Computed values

fluorinated α-Al2O3(0001) with 10.2 F/nm², reaction Al* + 3 F* + 3 Zn(C2H5)2(g) → Al vacancy + Al(C2H5)3(g) + 3 ZnF(C2H5)(g) at a top Al atom (originally bonded to 3 F and 3 O), in a rebuilt form of the surface, 1.37 nm² cell
functional: r2SCAN+rVV10
remark: this method missed its lab check on which materials etch; the starting site has a lower form; the surface has many rebuilt forms, and lower ones may exist
overall reaction energy per atom removed: 7.04 eV

a free-standing (001) film of 6 cation layers cut from tetragonal (P42/nmc) ZrO2, indexed on a 3.6 × 3.6 × 5.2 Å cell, with 1 HF taken up on each face per 26 Å² cell
functional: r2SCAN+rVV10
remark: not checked against measurements; the film left that phase as it relaxed, and what it became depends on the search; sensitive to the arrangement of H
magnitude of the vacuum-level step across the film: 0.00 eV

O vacancy at the 180° domain wall on (010) in polar orthorhombic (Pca2₁) HfO2, with the tetragonal pattern reversed and the polar layers in register, which is locally Pbca, charge +2, defect at (0.25, 0.25, 0.25) of the non-polar parent's cell, 4-fold O site, one defect per 53 Å² of wall, wall moving with oxygen staying in its cation tetrahedron
functional: PBEsol on r2SCAN+rVV10 geometries
remark: not checked against measurements; a lower path may be missing; a lower form on the path isn't counted; a well on the path isn't counted; uncorrected for its images' field, which can attract the wall
Ea for the wall step through the defect, easier direction: 1.271 eV
activation energy of the single wall step that crosses the defect, taken in the harder direction: 1.316 eV

a 3-atom Ru cluster on bare β-Si3N4(0001), lowest form found, unreacted with the surface
functional: r2SCAN+rVV10
remark: this method missed its lab check; the surface is metastable, as it has a lower form
Eb = [n E_adatom/slab − E_cluster/slab − (n − 1) E_slab]/n: 0.35 eV
reaction energy for cluster(N) → cluster(N−1) + isolated adatom, all adsorbed: 0.88 eV
formation energy per atom with respect to bulk metal: 1.00 eV
cluster binding energy per atom with respect to atoms in vacuum (> 0 if bound): 5.67 eV